First-principles data

Compound & Symmetry & System & Method & Remark & Result \\
\hline
H/Si(001)-(2×1), H-covered everywhere but the reaction site & - & reaction NH3(g) → NH2* + H* (dissociative adsorption) at the two atoms of one dimer (bare Ge and bare Ge), 2.36 nm² slab cell & transition-state theory on HSE06-D3(BJ)//r2SCAN+rVV10 & r2SCAN+rVV10 missed its lab check on barriers & log10 of the rate of crossing the barrier in s⁻¹ (from the gas at 1 Torr, per free site, 400 °C) 1.5; log10 of the rate of crossing the barrier in s⁻¹ (from the gas at 1 Torr, per free site, 600 °C) 1.8; log10 of the rate of crossing the barrier in s⁻¹ (from the gas at 1 Torr, per free site, 800 °C) 1.9; log10 of the rate of crossing the barrier in s⁻¹ (from the gas at 1 Torr, per free site, 1000 °C) 2.1; log10 of the rate constant of crossing the barrier in s⁻¹ (from the adsorbed state, 400 °C) 3.5; log10 of the rate constant of crossing the barrier in s⁻¹ (from the adsorbed state, 600 °C) 5.4 \\
clean (100) surface of TiN & - & Cl atom (bonded to Ti, and to Ti of the surface; one of 4 alike) of intact adsorbed TiCl4, surface concentration Γ = 0.86 nm⁻² & r2SCAN ΔSCF on r2SCAN+rVV10 geometries & its lab check passed, but had no case like this & core-level Cl 2p3/2 binding energy (from the Fermi level, calibrated to one measured line) 199.18 eV \\
the gas-phase reaction SiH3Ph → SiH2 + C6H6 & - & - & PBE0-D3(BJ) & not checked against measurements & activation enthalpy at 298 K (one step) 262.8 kJ/mol; activation entropy at 298 K and 1 bar (one step) 6 J/(mol K) \\
C & Fd-3m & vacancy of C, in its lowest form at each charge & HSE & the spin is unsure & transition level above valence band (0/-1) 2.25 eV; pressure coefficient of the transition level's height above the valence band (0/-1) -1 meV/GPa; pressure coefficient of the transition level's depth below the conduction band (0/-1) 6 meV/GPa \\
NiSi & #62 & MnP-type cell with c > a > b, balanced biaxial tensile strain in (100), normal direction unconstrained & r²SCAN & not well converged with the k-mesh, so an early peak may not be real & mean in-plane true stress (at 0.8% biaxial strain) 2.28 GPa; mean in-plane true stress (at 2% biaxial strain) 5.09 GPa; mean in-plane true stress (at 4% biaxial strain) 9.43 GPa; mean in-plane true stress (at 5% biaxial strain) 11.5 GPa; mean in-plane true stress (at 6% biaxial strain) 12.4 GPa; mean in-plane true stress (at 6.7% biaxial strain) 12.9 GPa \\
SiCl$_3$OC(CH$_3$)(CHC(CH$_3$)(O))* → acac* + SiCl$_3$* on the Ru/Si-terminated (110) surface of CsCl-type RuSi & - & acac: acetylacetonate & r2SCAN+rVV10//rev-vdW-DF2 & the same calculation in rev-vdW-DF2 missed its lab check; a lower, chelated state may have been missed; DFT didn't follow the whole path & activation barrier from the adsorbed reactant 0.71 eV \\
the gas-phase ion-pair formation e⁻ + Ta(NH2)3 → Ta(NH2)2⁺ + NH2⁻ + e⁻ & - & - & CCSD(T)//ωB97X-D3(BJ) & not checked against measurements; a ground state's spin is unsure & thermochemical threshold energy at 0 K 10.09 eV \\
sublimation Cd2(S2CNEt2)4(s) → Cd2(S2CNEt2)4(g) & - & molecular solid, P21/c, 2 f.u. per primitive cell & rev-vdW-DF2 & this method missed its lab check on differences between like compounds; this functional's sublimation energies depend on the pseudopotentials & static sublimation energy (no vibrations) 253.5 kJ/mol; sublimation enthalpy at 298 K 250.0 kJ/mol; energy to separate the crystal into unrelaxed molecules 268.9 kJ/mol; energy change of a free molecule on relaxing from its shape in the crystal -15.4 kJ/mol \\
e + CH$_2$FCH$_2$ → CH$_2$ + CH$_2$F+ + 2e (dissociative ionization, gas phase) & - & parent molecule: 2-fluoroethyl radical & r2SCAN-D4//ωB97X-D3(BJ) & not checked against measurements & thermochemical threshold energy at 0 K 13.32 eV \\
aqueous oxidation of the Si-Sb bond of SiH2(OH)-SbH2 (a cluster model of antimony-doped silicon) by H2O2 & - & 1 M etchant, +3 explicit H2O, multi-step oxidation & ωB97M-V/C-PCM//B3LYP-D4 & this method missed its lab check; in ωB97M-V/SMD it lies below a neighboring minimum, so is no barrier from that side & Gibbs energy of the first transition state relative to the separated reactants (Si-O forms and H transfer, 25 °C) 80.2 kJ/mol \\
low-density amorphous InGaZnO$_4$ (5.53 g/cm³) & - & In atom (bonded to 5 O; 3.96 Å from the defect) at an O vacancy (charge +2; the missing O was bonded to 1 Ga and 2 Zn; nearest metals Zn at 2.2 Å, Ga at 2.3 Å, Zn at 2.5 Å, Zn at 3.1 Å and Ga at 3.7 Å) & r²SCAN & not checked against measurements; a learned potential made the glass; without the cell's charged background, about 0.2 eV higher per unit of positive charge; with the core hole its sign may differ & initial-state In 1s binding-energy shift (relative to its element's mean in the defect-free film) 0.36 eV; initial-state In 1s binding-energy shift (relative to the same atom without the defect) 0.46 eV \\
wurtzite AlN & P63mc & C on Al's site, neutral, 1 unpaired electron, C relaxed off the site, 1e20 defects/cm³ & HSE06 (partly with r2SCAN force constants) + T-matrix and Boltzmann transport & the same calculation in r2SCAN missed its lab check; leaves out scattering by the defect's spin or reorientation & lattice thermal conductivity at 300 K (perpendicular to c) 199 W/(m K); lattice thermal conductivity at 300 K (along c) 187 W/(m K) \\